[rev-vdW-DF2] AlCl3 adsorbed on bare ZrN(100), coverage 0.73 per nm², intact (remark: the same calculation in r2SCAN+rVV10 missed its lab check; counts from the monomer, though the vapour can be largely dimers): adsorption energy (negative if bound) = -3.24 eV
[r2SCAN] low-density amorphous InGaZnO4 (4.75 g/cm³), O atom (bonded to 2 In and 2 Zn; 3.82 Å from the defect) at an O vacancy holding two H (charge +2; as one H on metal and a hydroxyl; the missing O was bonded to 1 In, 1 Ga and 1 Zn; nearest metals Ga at 1.8 Å, In at 2.1 Å, Zn at 2.6 Å, Ga at 3.1 Å and Zn at 3.8 Å) (remark: such values missed their lab check; a learned potential made the glass): quadrupole coupling C_Q of ¹⁷O = -3.64 MHz, field-gradient asymmetry η = 0.51
[LAK on r2SCAN geometries] a-InZnO (In:Zn = 2:1), O atom (neighbours Zn at 1.93 Å (which has 4 O), In at 2.10 Å (5 O), In at 2.11 Å (4 O); 2.45 Å from the defect) at interstitial H (charge -1; as H on metal; nearest metals Zn at 1.7 Å, In at 2.0 Å, Zn at 2.7 Å, In at 2.8 Å and In at 3.2 Å) (remark: such values missed their lab check; a learned potential made the glass; usually not the lowest form at this charge): quadrupole coupling C_Q of ¹⁷O = 4.83 MHz, field-gradient asymmetry η = 0.52
[transition-state theory on ωB97M-V//r2SCAN+rVV10] amorphous Si3N4 with 4.3 NH2 and 4.3 NH per nm², reaction [C2H3O2]* + Mo(MeCp)(CO)2(NO) → [C2H3O2]Mo(MeCp)(CO)(NO)* + CO (Mo(MeCp)(CO)2(NO) = dicarbonyl(methylcyclopentadienyl)(nitrosyl)molybdenum) at a full inhibitor layer of acetic acid (bound by AcOH + NH2* → C2H3O2* + NH3; 4.3 per nm²), 1.16 nm² cell, gas at 10 Pa (remark: not checked against measurements; an unconfirmed saddle; its edge-sharing tetrahedra may be unusually reactive; one patch of a glass that a learned potential made; the slab has a lower form; with estimated vibrations): Arrhenius activation energy of the reaction from the adsorbed state (250 °C) = 2.00 eV, log10 of the rate constant of the reaction from the adsorbed state in s⁻¹ (250 °C) = -6.9, log10 of the reverse rate constant in s⁻¹ (250 °C) = 4.5, log10 of the reaction probability per collision (250 °C) = -16.1
[harmonic transition-state theory on rev-vdW-DF2] reaction Co(NO)* → Co* + NO* on Co/Si-terminated CoSi(100) precovered with 15.4 Si per nm², surface cell area 1.17 nm² (remark: this method missed its lab check on clean surfaces' barriers; the surface itself rearranges; the program warned about an electronic state; the layer rearranges into a higher form than its reference, and a lower one may exist): log10 of the forward rate constant in s⁻¹ (200 °C) = 4.4, log10 of the forward rate constant in s⁻¹ (300 °C) = 5.9, log10 of the forward rate constant in s⁻¹ (400 °C) = 7.0
[r2SCAN] alpha-aluminium oxide [R-3c], P incorporated on the O sublattice, total spin moment of 1 μB in the +4 charge state and 0 μB in the +3 charge state (remark: it has rearranged away from the named sites; an unsure charge correction): mass-weighted displacement ΔQ between the charge states (+4/+3) = 2.41 amu^½ Å, largest displacement of an atom between the charge states (+4/+3) = 0.37 Å
[transition-state theory on rev-vdW-DF2//r2SCAN+rVV10] bare Ru(0001) surface, isopropoxodimethylaluminium adsorbed on a full inhibitor layer of acetylacetone (enol) (bound by Hacac → C5H7O2* + ½ H2; 2.5 per nm²), 1.57 nm² supercell (remark: not checked against measurements; with estimated vibrations): Arrhenius activation energy of molecular desorption (250 °C) = 1.26 eV, log10 of the rate constant of molecular desorption in s⁻¹ (150 °C) = 4.6, log10 of the rate constant of molecular desorption in s⁻¹ (250 °C) = 7.5, log10 of the rate constant of molecular desorption in s⁻¹ (350 °C) = 9.4
[rev-vdW-DF2] solid Zr(C5H15N2Si)3Cl (C5H15N2Si has SMILES CN(C)[N-][Si](C)(C)C), molecular solid, P21/c, 4 f.u. per primitive cell: mean Zr-Cl bond length = 2.513 Å, mean Zr-N bond length = 2.210 Å, shortest intermolecular Cl-H contact = 2.52 Å, shortest intermolecular H-H contact = 2.15 Å, shortest intermolecular C-H contact = 2.83 Å
[r2SCAN] wurtzite BeO with Mg on 4.17% of the cation sites, stress-free, one quasi-random Be46Mg2O48 cell, single domain (remark: not checked against measurements): piezoelectric constant e33 = 0.42 C/m², piezoelectric constant e31 = -0.22 C/m², piezoelectric constant e15 = -0.07 C/m², piezoelectric constant e31,f of a clamped film = -0.31 C/m²
[r2SCAN + transition-state theory] H interstitial in 1:3:6 (In:Ga:Zn) amorphous In-Ga-Zn oxide, structure 2, 154 atoms per cell (remark: a learned potential made the glass; not checked against measurements): ratio of the proton's diffusivity to the deuteron's (at 100 °C) = 1.3, ratio of the proton's diffusivity to the deuteron's (at 200 °C) = 1.3, ratio of the proton's diffusivity to the deuteron's (at 300 °C) = 1.3, ratio of the proton's diffusivity to the deuteron's (at 400 °C) = 1.3
[HSE06] H interstitial near the SiO2/Si(001) interface (model 2), d = 1.9 Å into Si from interface 2, 2-fold Si coordination for q = +1, 1-fold for q = -1 (remark: one site in one model; this method missed its lab check; includes rebonding): vertical level above valence band of Si (charge 0 to -1) = 1.25 eV, relaxation energy after the vertical transition (charge 0 to -1) = 0.43 eV, mass-weighted displacement ΔQ between the charge states (0/-1) = 7.0 amu^½ Å
[r2SCAN+rVV10] dried amorphous SiO2, with strained, exposed Si and 1.4 free OH per nm², reaction O-H* + Ru(tmm)(CO)3 → O-Ru(CO)3(tmm·H)* (Ru(tmm)(CO)3 = tricarbonyl(trimethylenemethane)ruthenium), 1.45 nm² cell (remark: one patch of a glass that a learned potential made; the slab has a lower form): length of the new H-C bond in the product = 1.09 Å, length of the new Ru-O bond in the product = 2.08 Å
[scalar-relativistic MP2] isolated neutral Al–Rb diatomic system, lowest electronic state found, relative to the separated-atom limit (remark: not checked against measurements): interaction energy (1.2 Å apart) = 51.80 eV, interaction energy (1.3 Å apart) = 36.24 eV, interaction energy (1.4 Å apart) = 25.46 eV, interaction energy (1.5 Å apart) = 18.05 eV, interaction energy (1.6 Å apart) = 12.96 eV, interaction energy (1.8 Å apart) = 6.943 eV
[r2SCAN] interstitial Mo in PSG, P/Si = 0.125, q = +2, average of the lowest-energy sites of the cells (remark: the glass is a bond-switching model): Bader charge of Mo = 1.52 e, net spin moment = 4 μB
[PBEsol ΔSCF on r2SCAN+rVV10 geometries] CoSi2(111) without adsorbates, its outer trilayer consisting of one Co plane between two Si planes, F atom (bonded to Si of the surface; one of 2 alike) of reacted XeF2 (split into Xe (with no bond to the surface) and 2 × F (on Si)), coverage 0.91 × 10¹⁴ cm⁻² (remark: its lab check passed, but had no case like this; other products may be lower): core-level F 1s binding energy (from the Fermi level, calibrated to one measured line) = 684.66 eV
[HSE06 band edges on the r2SCAN+rVV10 line-up] SrNbO3(001)/wz-AlN(0001)/SrNbO3(001) heterostructure in short circuit with NbO2 electrode termination at both interfaces, 8 cation layers in the film, cubic perovskite-type SrNbO3 strained to the film's in-plane lattice, sharp-interface monodomain model (remark: this method missed its lab check; the electrode is strained by up to 5.7%; an electrode reconstructed): electron barrier (interface that the polarization points away from) = 2.54 eV, electron barrier (interface that the polarization points toward) = 2.13 eV, hole barrier (interface that the polarization points away from) = 3.12 eV, hole barrier (interface that the polarization points toward) = 3.53 eV
[HSE06 + one-dimensional multiphonon theory] diamond cubic Si [Fd-3m], Te on Si's site next to a vacancy of Si, net spin 1 μB at charge +1 and 2 μB at charge 0 (remark: the spin is unsure; the carrier changes its orbital on the way; from an extrapolated curve; other routes probably dominate; such values missed their lab check badly, and real capture can be far faster): direct multiphonon capture cross-section at 300 K (electron capture at charge +1) = 5e-17 cm², direct multiphonon capture cross-section at 150 K (electron capture at charge +1) = 2.3e-18 cm², direct multiphonon capture cross-section at 450 K (electron capture at charge +1) = 2.2e-16 cm², direct multiphonon capture coefficient at 300 K (electron capture at charge +1) = 1e-09 cm³/s, activation energy of the capture cross-section near 300 K (electron capture at charge +1) = 0.11 eV
[PBEsol + Landauer transport] bcc Mo(110) / Ti-terminated Mn5Si3-type Ti5Si3(10-10) junction, bottom layer named first, 11:2 surface-cell coincidence, residual strain ≤ 1.1%, close-packed rows at 8° to those of the preceding crystal (remark: the same calculation in r2SCAN missed its lab check on sharp joins of pure metals; an idealized interface): specific resistance = 3.04 fΩ m², mean electron reflection probability (incident from the lower Mo) = 83.9 %, mean electron reflection probability (incident from the upper Ti5Si3) = 33.7 %, Landauer conductance per area = 0.1935 ×10¹⁵ S/m²
[harmonic transition-state theory on r2SCAN+rVV10//rev-vdW-DF2] elementary step Ta(NH3)Br3(ad) → TaBr3(ad) + NH3(ad) on ε-TaN(10-11) terminated by N atoms (remark: the same calculation in rev-vdW-DF2 missed its lab check on barriers): log10 of the forward rate constant in s⁻¹ (200 °C) = 4.1, log10 of the forward rate constant in s⁻¹ (300 °C) = 5.9, log10 of the forward rate constant in s⁻¹ (400 °C) = 7.1, log10 of the backward rate constant in s⁻¹ (300 °C, per site at unit coverages) = 1.7
[PBEsol] [1-100]-tilt (11-26) symmetric grain boundary in hexagonal close-packed rhenium (remark: not checked against measurements): work of separation = 5.92 J/m²
[r2SCAN+rVV10] hydroxylated wurtzite ZnO(0001) surface with 5.6 OH per nm² in bridge sites, surface O atom (bonded to H and Zn, and to B of the adsorbate; 0.7 Å above the adsorbate-free surface's top heavy atom) beside reacted BCl3 (split into BCl (on O) and 2 × Cl (on Zn)), coverage 0.92 × 10¹⁴ cm⁻² (remark: the slab has an unscreened polarization field; other products may be lower): bond length O-H = 0.96 Å, bond length O-Zn = 2.12 Å, bond length O-B (to the adsorbate) = 1.42 Å
[r2SCAN+rVV10] Cu2O(100) with 5.6 bridging OH per nm² (a model of copper's native oxide), H2O adsorbed on a full inhibitor layer of acetic acid (bound by AcOH + OH* → C2H3O2* + H2O; 5.6 per nm²), 1.43 nm² cell (remark: this method missed its lab check on layers' densities and losses; the reference surface relaxed to a lower form): molecular adsorption energy (negative if bound) = -0.49 eV
[ωB97M-V/SMD//B3LYP-D4] hydrolytic Si–O bond scission by water alone in aqueous Si(OH)3-OAl(OH)2(H2O) (a molecular model of aluminum silicate), pure water, 3 explicit water molecules added, via the associative pathway (remark: this method missed its lab check; the metal has fewer neighbors than in many solids, so may react far more easily than its film; the metal may hold too few waters; forms with a further bridge, which can be much lower, were left out): gas-phase electronic part of the Gibbs energy barrier at 25 °C = 62.2 kJ/mol, continuum solvation part of the Gibbs energy barrier at 25 °C = 23.2 kJ/mol, zero-point part of the Gibbs energy barrier at 25 °C = -6.4 kJ/mol, thermal enthalpy part of the Gibbs energy barrier at 25 °C = -3.9 kJ/mol, entropic (-TΔS) part of the Gibbs energy barrier at 25 °C = 8.2 kJ/mol
[DD-r2SCAN] zinc-blende aluminum arsenide, C-vacancy pair (C_As–V_As), lowest-energy configuration for each charge state (remark: the pair may not be bound; not checked against measurements): lowest principal value of the elastic dipole (positive if it expands the crystal) (charge -2, Fermi level at the valence band top) = -29.3 eV, middle principal value of the elastic dipole (positive if it expands the crystal) (charge -2, Fermi level at the valence band top) = -27.7 eV, highest principal value of the elastic dipole (positive if it expands the crystal) (charge -2, Fermi level at the valence band top) = -13.8 eV